{"compound": "4H-SiC", "space_group": "P6₃mc", "system": "substitutional indium on the carbon site (In_C), 4H phase, h site of the C sublattice, +2 charge state, spin moment 3 μ_B", "method": "PBEsol (partly with r2SCAN force constants) + T-matrix", "remark": "not checked against measurements; the defect's scattering is probably a little low; a weak resonance can come from the cell's size; leaves out scattering by the defect's spin or reorientation; from a small supercell, whose images affect the defect strongly", "ν_res for phonon scattering [THz]": 2.7}